Computed values

We ran r2SCAN+SOC on Na2KPS4 (I-42m) and found that its ΔH_f is -1.1 eV per atom. We ran MS-B86bl on MgAlSiN3 (P2_1) and found that its ΔH_f is -1.2 eV per atom. We ran DFT (r2SCAN) on MgScIrNi (F-43m) and found that its ΔH_f is -0.6 eV per atom. We ran r2SCAN+rVV10 on WNi2Cu (P4/mmm) and found that its ΔH_f is 0.0 eV per atom. When CaZn2Se3 (P3m1) is calculated with DFT (r2SCAN), the ΔH_f is -1.2 eV per atom. We ran r2SCAN+SOC on Ti2TaAlC2 (P6_3mc) and found that its ΔH_f is -0.9 eV per atom. We ran optB88-vdW on Al2SeSBr2 (P-1) (remark: doubtful: it includes the strain energy of another functional's geometry) and found that its ΔH_f is -1.3 eV per atom. When Sr2YLaIr (P4/mmm) is calculated with BLYP, the ΔH_f is -0.2 eV per atom. When Au3BiS4 (I-42m) is calculated with PET-OMAD-S (machine-learned potential), the ΔH_f is 0.1 eV per atom. We ran DFT (PBEsol) on NbSi (Pnma) and found that its ΔH_f is -0.6 eV per atom. We ran DFT-LDA on Mg2AgInS4 (Cm) (remark: doubtful: it includes the strain energy of another functional's geometry) and found that its ΔH_f is -1.0 eV per atom. When Ca6Cu2AuBi3 (Immm) is calculated with PET-OMat-S (machine-learned potential), the ΔH_f is -0.6 eV per atom. We ran DFT (PBEsol) on Fr2AgScBr2Cl4 (I4/mmm) and found that its ΔH_f is -1.8 eV per atom. We ran PBEsol+D3 on NaH2I (P2_1/m) and found that its ΔH_f is -0.8 eV per atom. When Ga3AlNAs3 (Pmm2) is calculated with PET-OMat-S (machine-learned potential), the ΔH_f is -0.2 eV per atom. We ran PET-OMat-S (machine-learned potential) on GaB3N3P (R3m) and found that its ΔH_f is -0.5 eV per atom.